wurtzite AlN co-doped with Mg (33.3% of cation sites) and Ta (16.7% of cation sites), fully relaxed, one Al₂₄Mg₁₆Ta₈N₄₈ SQS, uniform switching through the layered hexagonal (P6_3/mmc) structure / r2SCAN+rVV10 / mean anion travel with respect to the cation sublattice 1.048 Å / effective anion charge averaged over the switching path -3.07 e
Pca21-phase HfO₂ in which Zr fills adjacent cation planes normal to a in turn, on 75% of the cation sites, unclamped Zr₂₄Hf₈O₆₄ supercell, homogeneous polarization inversion via centrosymmetric Pbcm, O shifting across the cation planes / r2SCAN+rVV10 / mean anion travel with respect to the cation sublattice 0.692 Å / effective anion charge averaged over the switching path -2.03 e
Hf₀.₅Zr₀.₅O₂ (polar orthorhombic, No. 29) doped with La and Ta on 3.12% and 3.12% of the cation sites respectively, zero stress, single Hf₁₅Zr₁₅LaTaO₆₄ SQS cell, homogeneous polarization switching with polar and spacer layers interchanged / r2SCAN+rVV10 / mean anion travel with respect to the cation sublattice 0.568 Å / effective anion charge averaged over the switching path -1.96 e
polar orthorhombic (Pca21) Hf0.5Zr0.5O2 with Mg on 3.12% of the cation sites and compensating vacancies on 1.56% of the O sites, (001) film at -3% biaxial strain, one quasi-random Zr16Hf15MgO63 cell, uniform polarization reversal through the tetragonal structure / r2SCAN+rVV10 / mean anion travel with respect to the cation sublattice 0.579 Å / effective anion charge averaged over the switching path -2.06 e
polar Pca2₁ ZrO₂ containing Sc on 6.25% of cation sites together with compensating O-site vacancies on 1.56% of O sites, -1% biaxially strained (111) film, disorder represented by a single Zr₃₀Sc₂O₆₃ SQS, concerted polarization flip along the tetragonal pathway / r2SCAN+rVV10 / mean anion travel with respect to the cation sublattice 0.553 Å / effective anion charge averaged over the switching path -1.98 e
polar Pca2₁ Hf₀.₅Zr₀.₅O₂ containing Gd on 6.25% of cation sites together with compensating O-site vacancies on 1.56% of O sites, 0% biaxially strained (111) film, disorder represented by a single Hf₁₅Zr₁₅Gd₂O₆₃ SQS, concerted polarization flip along the tetragonal pathway / r2SCAN+rVV10 / mean anion travel with respect to the cation sublattice 0.537 Å / effective anion charge averaged over the switching path -1.96 e
polar orthorhombic (Pca21) ZrO2 with Ba on 3.12% of the cation sites and compensating vacancies on 1.56% of the O sites, (001) film at +3% biaxial strain, one quasi-random Zr31BaO63 cell, uniform polarization reversal with the polar and spacer layers swapping roles / r2SCAN+rVV10 / mean anion travel with respect to the cation sublattice 0.430 Å / effective anion charge averaged over the switching path -1.83 e
polar orthorhombic (Pca2_1) HfO₂, Al on 6.25% of cation sites, Ti on 3.12% of cation sites, compensating O vacancies on 1.56% of O sites, 0 GPa, one Hf₂₉Al₂TiO₆₃ quasirandom supercell, spatially uniform +P to −P switching, cross-plane oxygen motion through Pbcm / r2SCAN+rVV10 / mean anion travel with respect to the cation sublattice 0.761 Å / effective anion charge averaged over the switching path -2.03 e
wurtzite AlN with Zn on 16.7% of the cation sites and Zr on 16.7% of the cation sites, stress-free, one quasi-random Al32Zn8Zr8N48 cell, uniform polarization reversal through the layered hexagonal structure / r2SCAN+rVV10 / mean anion travel with respect to the cation sublattice 1.138 Å / effective anion charge averaged over the switching path -2.97 e
orthorhombic Pca2₁ HfO₂, +1% biaxially strained (111) film, homogeneous polarization reversal, O ions traversing the metal planes, Pbcm path / r2SCAN+rVV10 / mean anion travel with respect to the cation sublattice 0.710 Å / effective anion charge averaged over the switching path -2.05 e
Hf₀.₅Zr₀.₅O₂ (polar orthorhombic, No. 29) doped with Ga and Ta on 3.12% and 3.12% of the cation sites respectively, zero stress, single Hf₁₅Zr₁₅GaTaO₆₄ SQS, homogeneous polarization switching via the tetragonal phase / r2SCAN+rVV10 / mean anion travel with respect to the cation sublattice 0.551 Å / effective anion charge averaged over the switching path -1.96 e
polar orthorhombic (Pca21) ZrO2 with Ti on 6.25% of the cation sites, (111) film at 0% biaxial strain, one quasi-random Zr30Ti2O64 cell, uniform polarization reversal through the tetragonal structure / r2SCAN+rVV10 / mean anion travel with respect to the cation sublattice 0.561 Å / effective anion charge averaged over the switching path -1.97 e
polar orthorhombic Hf₀.₅Zr₀.₅O₂ with Ce substituting for 6.25% of the cations, 0% biaxially strained (111) film, disorder represented by a single Hf₁₅Zr₁₅Ce₂O₆₄ SQS, concerted polarization flip along the tetragonal pathway / r2SCAN+rVV10 / mean anion travel with respect to the cation sublattice 0.560 Å / effective anion charge averaged over the switching path -1.95 e
wurtzite AlN doped with Zr (12.5% of cation sites), charge-compensated by cation vacancies (4.17% of cation sites), fully relaxed, one Al₄₀Zr₆N₄₈ SQS, uniform switching through the layered hexagonal (P6_3/mmc) structure / r2SCAN+rVV10 / mean anion travel with respect to the cation sublattice 1.078 Å / effective anion charge averaged over the switching path -2.96 e
wurtzite Al0.67Sc0.33N with Ti on 2.08% of the cation sites and C on 2.08% of the anion sites, stress-free, one quasi-random Al31Sc16TiCN47 cell, uniform polarization reversal through the layered hexagonal structure / r2SCAN+rVV10 / mean anion travel with respect to the cation sublattice 1.025 Å / effective anion charge averaged over the switching path -3.04 e
Y-doped polar orthorhombic (Pca2_1) HfO₂ with Y on 6.25% of cation sites, compensating vacancies on 1.56% and uncompensated vacancies on 3.12% of the O sites, zero stress, single Hf₃₀Y₂O₆₁ SQS, homogeneous polarization switching via the tetragonal phase / r2SCAN+rVV10 (remark: an electronic state is unsure) / mean anion travel with respect to the cation sublattice 0.558 Å / effective anion charge averaged over the switching path -1.95 e
wurtzite AlN co-doped with Zn (8.33% of cation sites) and Si (8.33% of cation sites), (0001) epitaxial film, biaxial strain of +2%, alloy modelled by one Al₄₀Zn₄Si₄N₄₈ SQS, spatially uniform P reversal passing through hexagonal BN-like layers / r2SCAN+rVV10 / mean anion travel with respect to the cation sublattice 1.122 Å / effective anion charge averaged over the switching path -3.03 e
polar orthorhombic (Pca21) HfO2 with In on 12.5% of the cation sites and Ta on 12.5% of the cation sites, stress-free, one quasi-random Hf24In4Ta4O64 cell, uniform polarization reversal through the tetragonal structure / r2SCAN+rVV10 (remark: the tetragonal structure is no minimum here, so the path may pass by others) / mean anion travel with respect to the cation sublattice 0.564 Å / effective anion charge averaged over the switching path -1.95 e
polar orthorhombic (Pca21) Hf0.5Zr0.5O2 with Zn on 3.12% of the cation sites and compensating vacancies on 1.56% of the O sites, stress-free, one quasi-random Zr16Hf15ZnO63 cell, uniform polarization reversal with oxygen crossing the cation planes, through Pbcm / r2SCAN+rVV10 / mean anion travel with respect to the cation sublattice 0.706 Å / effective anion charge averaged over the switching path -2.01 e
wurtzite Al0.67Sc0.33N with Ti on 12.5% of the cation sites and compensating vacancies on 4.17% of the cation sites, stress-free, one quasi-random Al24Sc16Ti6N48 cell, uniform polarization reversal through the layered hexagonal structure / r2SCAN+rVV10 / mean anion travel with respect to the cation sublattice 0.730 Å / effective anion charge averaged over the switching path -3.12 e
polar orthorhombic (Pca21) ZrO2 with Ce on 6.25% of the cation sites, stress-free, one quasi-random Zr30Ce2O64 cell, uniform polarization reversal with the polar and spacer layers swapping roles / r2SCAN+rVV10 / mean anion travel with respect to the cation sublattice 0.557 Å / effective anion charge averaged over the switching path -1.96 e
orthorhombic Pca2₁ Hf₀.₅Zr₀.₅O₂, (001) film with εxx = εyy = -3% in the film plane, one Hf₁₆Zr₁₆O₆₄ SQS supercell, homogeneous reversal via space group Pbcm, O atoms traversing the cation planes / r2SCAN+rVV10 / mean anion travel with respect to the cation sublattice 0.670 Å / effective anion charge averaged over the switching path -1.94 e
In-doped wurtzite Al₀.₇₅Sc₀.₂₅N with In on 4.17% of cation sites, fully relaxed, one Al₃₄Sc₁₂In₂N₄₈ SQS, uniform switching through the layered hexagonal (P6_3/mmc) structure / r2SCAN+rVV10 / mean anion travel with respect to the cation sublattice 1.118 Å / effective anion charge averaged over the switching path -2.99 e
polar Pca2₁ Hf₀.₅Zr₀.₅O₂ containing Dy on 6.25% of cation sites together with compensating O-site vacancies on 1.56% of O sites, zero stress, single Hf₁₅Zr₁₅Dy₂O₆₃ SQS cell, homogeneous polarization switching with polar and spacer layers interchanged / r2SCAN+rVV10 / mean anion travel with respect to the cation sublattice 0.535 Å / effective anion charge averaged over the switching path -1.96 e
polar orthorhombic (Pca21) ZrO2 with Sc on 6.25% of the cation sites and Nb on 6.25% of the cation sites, stress-free, one quasi-random Zr28Sc2Nb2O64 cell, uniform polarization reversal with oxygen crossing the cation planes, through Pbcm / r2SCAN+rVV10 / mean anion travel with respect to the cation sublattice 0.696 Å / effective anion charge averaged over the switching path -2.02 e
polar Pca2₁ ZrO₂ containing Sr on 3.12% of cation sites together with compensating O-site vacancies on 1.56% of O sites, (111) film with εxx = εyy = -1% in the film plane, one Zr₃₁SrO₆₃ SQS supercell, homogeneous reversal via space group Pbcm, O atoms traversing the cation planes / r2SCAN+rVV10 / mean anion travel with respect to the cation sublattice 0.673 Å / effective anion charge averaged over the switching path -2.01 e
polar orthorhombic (Pca21) ZrO₂ with Ta on 3.12% of the cation sites and N on 1.56% of the anion sites, zero stress, single Zr₃₁TaO₆₃N SQS, homogeneous polarization switching via the tetragonal phase / r2SCAN+rVV10 / mean anion travel with respect to the cation sublattice 0.573 Å / effective anion charge averaged over the switching path -1.97 e
polar Pca2₁ ZrO₂ containing Er on 6.25% of cation sites together with compensating O-site vacancies on 1.56% of O sites, zero stress, single Zr₃₀Er₂O₆₃ SQS, homogeneous polarization switching via the tetragonal phase / r2SCAN+rVV10 / mean anion travel with respect to the cation sublattice 0.531 Å / effective anion charge averaged over the switching path -1.97 e
polar o-phase (Pca21) Hf₀.₂₅Zr₀.₇₅O₂ containing uncompensated O vacancies at a site concentration of 1.56%, zero stress, single Zr₂₄Hf₈O₆₃ SQS, homogeneous polarization switching via the tetragonal phase / r2SCAN+rVV10 / mean anion travel with respect to the cation sublattice 0.594 Å / effective anion charge averaged over the switching path -1.97 e
polar orthorhombic (Pca2_1) ZrO₂, Al on 6.25% of cation sites, Ge on 3.12% of cation sites, compensating O vacancies on 1.56% of O sites, 0 GPa, one Zr₂₉Al₂GeO₆₃ quasirandom supercell, spatially uniform +P to −P switching, cross-plane oxygen motion through Pbcm / r2SCAN+rVV10 (remark: the polar phase is strongly distorted) / mean anion travel with respect to the cation sublattice 0.865 Å / effective anion charge averaged over the switching path -2.01 e
HfO₂ (polar orthorhombic, No. 29) doped with Gd and Nb on 3.12% and 3.12% of the cation sites respectively, 0 GPa, one Hf₃₀GdNbO₆₄ quasirandom supercell, spatially uniform +P to −P switching, cross-plane oxygen motion through Pbcm / r2SCAN+rVV10 / mean anion travel with respect to the cation sublattice 0.689 Å / effective anion charge averaged over the switching path -2.04 e
polar orthorhombic (Pca21) ZrO2 with Pb on 3.12% of the cation sites and compensating vacancies on 1.56% of the O sites, stress-free, one quasi-random Zr31PbO63 cell, uniform polarization reversal through the tetragonal structure / r2SCAN+rVV10 / mean anion travel with respect to the cation sublattice 0.517 Å / effective anion charge averaged over the switching path -1.99 e